Calculated properties

1. antipolar orthorhombic (Pbca) Hf0.5Zr0.5O2 co-doped with 6.25 cat.% Sr and 6.25 cat.% W, relaxed lattice parameters and positions (zero stress), one Hf14Zr14Sr2W2O64 SQS, no configurational averaging: LDA (remark: not checked against measurements) shortest edge length of the pseudo-cubic unit cell 4.997 Å, bpc (apc ≤ bpc ≤ cpc) 5.046 Å, largest pseudocubic lattice parameter 5.199 Å
2. gaseous BCl3(NHMe2), name: trichloro(dimethylamine)boron: binary-encounter-Bethe (BEB) theory on G0W0 levels//ωB97X-D3(BJ) (remark: not checked against measurements) electron energy at which the ionization cross section peaks 70 eV
3. amorphous Al2O3 with 7.2 OH per nm², Mo atom (in a molecule with no bond to the surface; bonded to 12 C) of intact adsorbed Mo(C6H6)2, coverage 0.90 per nm²: PBEsol ΔSCF on r2SCAN+rVV10 geometries (remark: not checked against measurements; one small patch, and a learned potential made the glass; the surface is metastable, as it has a lower form; less sure for a transition metal in a compound) molybdenum 3d5/2 core-electron binding energy shift (ΔCEBE) from Mo bonded to 12 C in gaseous Mo(C6H6)2 -0.57 eV
4. 4H-SiC (No. 186), O-for-C substitution complexed with a Be-for-Si substitution, 4H polytype, charge 0, on the C site with 4 Si at 1.88 to 1.90 Å and the Si site with 4 C at 1.88 to 1.89 Å, atom: O with 3 Si at 1.86 Å, part of the defect: r2SCAN QTAIM atomic charge of O in the ground state -1.68 e
5. gas-phase dissociative ionization e⁻ + CrCp(CO)2(NO) → CrCp(CO)(NO) + CO⁺ + 2 e⁻: PBE0-D3(BJ)//ωB97X-D3(BJ) (remark: not checked against measurements; the double hybrid and the other functionals disagree) minimum energy thermochemically required for the reaction at 0 K 15.46 eV
6. reaction of F⁻(aq) with the low-k SiOCH model cluster Si(CH3)(OH)2-CH3 that breaks the Si–C bond, 3 extra explicit H2O, [etchant] = 1 M, associative pathway: B3LYP-D4/C-PCM (remark: this method missed its lab check) Gibbs energy change at 25 °C on going from the structure at the foot of the ωB97M-V barrier to the one at its top 191.4 kJ/mol
7. amorphous oxide of In and Zn in the atomic ratio 2:1, Zn atom (bonded to 4 O at 1.98 to 2.14 Å), melt-quench model no. 4, without defects: HSE06 on r2SCAN geometries (remark: such values missed their lab check; a learned potential made the glass; the sign means little, as η is near 1) ⁶⁷Zn quadrupolar coupling constant C_Q -18.6 MHz
8. amorphous oxide of In and Ga in the atomic ratio 2:1, In atom (bonded to 6 O at 2.13 to 2.30 Å), melt-quench model no. 5, without defects: HSE06 on r2SCAN geometries (remark: such values missed their lab check, which had only other elements; a learned potential made the glass) ¹¹⁵In nuclear quadrupole coupling constant (C_Q) 194 MHz
9. gas-phase dissociative ionization e⁻ + SbMe2(NHtBu) → SbMe2⁺ + NHtBu + 2 e⁻: B2GP-PLYP-D3(BJ)//ωB97X-D3(BJ) (remark: not checked against measurements) minimum energy thermochemically required for the reaction at 0 K 10.03 eV
10. vacant O site in amorphous In–Ta oxide (In:Ta = 5:1): HSE06 (remark: a learned potential made the glass; probably too shallow; leaves out levels buried in the valence band; some of its traps are shallow in r2SCAN, and may ionise in a larger cell) SD over sites of the filled KS defect level, q = 0 0.51 eV
11. CH3CHOH adsorbed on Rh(111) precovered with 1.3 hfac per nm², 1.57 nm² cell, hfac: hexafluoroacetylacetonate: r2SCAN+rVV10//rev-vdW-DF2 (remark: the same calculation in rev-vdW-DF2 missed its lab check on clean surfaces; the slab's lower magnetic state isn't used) E_f [CH4(g)/H2O(g)/H2(g) reference] 1.00 eV
12. diffusion of the pair of substitutional S and a vacancy on Ni sites along the coincidence interface of NiAl(110) with Ta-terminated WC-type TaN(0001), periodic interface cell with 13:20 surface cells, 16.1° between the lattices, TaN strain 1.5% × -0.6%: RPBE (remark: the same calculation in r2SCAN missed its lab check; an idealized interface; a path might leave an antisite behind; a lower path may exist) migration barrier along [001] 3.51 eV, migration barrier along [1-10] 3.51 eV, excess migration barrier over bulk for the easiest direction 1.03 eV, migration barrier in the easiest direction minus the bulk's, plus the segregation energy -1.30 eV
13. reaction [CH3][N]1[SiH]2[N]([CH3])[C]12[CH3]* → cyclo[C(CH3)(NCH3)N(CH3)SiH]* on Ni/Si-terminated NiSi(010) (axes b < a < c): RPBE//rev-vdW-DF2 (remark: a pose with a barely broken bond is lower; it probably has a faster way to split; further bonds break past the saddle; the top lies below the separated reactants or products) barrier height from the adsorbed reactant to the transition state 0.34 eV
14. a-InGaZnO4, reaction Zn-O + NH3 → Zn-NH2 + H-O of one molecule with one Zn-O bond, lowest value found among bonds of this type: rev-vdW-DF2 on r2SCAN+rVV10 geometries (remark: barely checked against measurements; a learned potential made the glass; probably about 0.2 eV too low, to judge by coupled cluster on molecules; the search is unsure in glasses with a metal; the molecule may have easier ways to react; the attacked bond doesn't fully break; includes a lasting rearrangement of the glass; a higher saddle may lie on the way) transition-state energy relative to the gas-phase molecule and pristine glass 0.23 eV
15. aqueous conversion of [Bi(NO3)(OH)(H2O)5]⁺ (distorted pentagonal bipyramidal, singlet, ligand bound by 1 O) to [Bi(NO3)(OH)(H2O)3]⁺ (square pyramidal, singlet, ligand bound by 1 O), balanced by liquid water; ligand, in any protonation state: nitrate: LC-ωPBE-D3(BJ)/SMD//B3LYP-D4 with no outer waters (remark: not checked against measurements) standard Gibbs energy difference (products − reactants) at 25 °C -13.9 kJ/mol
16. amorphous oxide of In and Zn in the atomic ratio 1:2, O atom (neighbours Zn at 1.93 Å (which has 4 O), Zn at 1.96 Å (4 O), In at 2.17 Å (6 O), In at 2.35 Å (6 O)), quenched structure 3, no defects, broadening of 1 eV, energy axis shifted so the ZnO peak matches experiment: r2SCAN with half a core hole (remark: not checked against measurements; a learned potential made the glass) σ_peak (O K-edge absorption, 1st of 4 peaks) 0.89 Mb, oxygen K-edge photoabsorption cross section at peak 2 of 4 0.99 Mb, O K-edge XAS peak height (absolute cross section, 3rd of 4 peaks) 0.96 Mb, O K-edge XAS intensity at the top of peak 4 of 4 (as a cross section) 0.53 Mb
17. silicon-rich hydrogenated amorphous silicon nitride (SiN:H) with 13% H (modelled as Si52N56H16), one triplet O2 molecule, at one cell's lowest site, centred 2.46 Å from the nearest atom of the undisturbed glass, closest contact O to H 2.47 Å: PBE0-D3(BJ) on r2SCAN+rVV10 geometries (remark: not checked against measurements; the glass is a bond-switching model; the search can miss sites where the gas takes an electron or reacts) solution energy E_sol (gas-phase reference, negative = bound) -0.04 eV
18. rhombohedral Bi2Te3 (No. 166), interstitial Co: HSE06 (remark: a lower state may be missing; this method missed its lab check on levels) ZPL energy for hole capture by the +1 charge state 0.44 eV, dFC (hole capture, initial charge state +1) 0.17 eV, PL peak position for radiative hole capture by the +1 charge state 0.27 eV, free-to-bound emission linewidth at 300 K (hole capture in charge state +1) 0.22 eV
19. O vacancy near the SiO2/Si0.5Ge0.5(001) interface, Si0.5Ge0.5 coherently strained to Si, 5.7 Å into the amorphous SiO2 from interface 1, total charge 0, reaction: Si-Si + H2 → Si-H + H-Si: HSE06 (remark: one path at one site in one model; not checked against measurements) activation energy of the reverse reaction 3.53 eV
20. (110) facet of CuBr, reaction CuCl* → Cu vacancy + CuCl(g) at a top Cu atom (originally bonded to 3 Br), surface area of 1.78 nm² per cell: r2SCAN+rVV10 (remark: not checked against measurements; the whole slab distorted, so it may not be the real surface) energy to desorb the etch product 2.94 eV
21. gas-phase oxidative addition of HI to MoBr4 to form MoHBr4I: r2SCAN-D4//ωB97X-D3(BJ) (remark: the same calculation in ωB97M-V missed its lab check on transition metals' reaction enthalpies; a species has a lower, rearranged form) reaction enthalpy ΔHr (298 K) 86.0 kJ/mol
22. CoSi (No. 198), (110) cleavage, B20-type, cleaved between planes 0.39 Å apart, both surfaces Si terminated: r2SCAN (remark: r2SCAN probably overstates the clean faces' magnetism) traction at a rigid opening displacement of 0.15 Å 22.2 GPa, traction at a rigid opening displacement of 0.3 Å 34.1 GPa, traction at a rigid opening displacement of 0.45 Å 38.5 GPa, traction at a rigid opening displacement of 0.52 Å 39.0 GPa, traction at a rigid opening displacement of 0.6 Å 38.4 GPa, traction at a rigid opening displacement of 0.8 Å 33.9 GPa
23. diamond(100)-(2×1), with one H on each dimer atom, after replacing 11.9 H per nm² by F, 1.01 nm² cell: r2SCAN+rVV10 (remark: from a provisional projection) initial mean ICOHP of intact C–C backbonds, surface C later bonded to 1 added F -10.07 eV, back-bond strength as mean ICOHP after modification, intact C–C bonds of surface C bonded to 1 added F -10.24 eV
24. monoclinic HfO2 (P21/c), Rh on Hf's site, charge +1, spin 1, about C1 symmetry, nucleus: O with 1 Rh at 2.09 Å and 3 Hf at 2.17 to 2.30 Å, 2.09 Å from the atom with the most spin: r2SCAN on HSE06 geometries (remark: in a test radical the isotropic part was over 25% off the all-electron value) ¹⁷O A_iso -3.10 MHz, axial component of the ¹⁷O hyperfine tensor, (A∥ − A_iso)/2 -2.77 MHz